Simulation summary

According to PBEsol, cubic Be3CdS4 (P-43m, #215) has a volume of 17 Å³ per atom.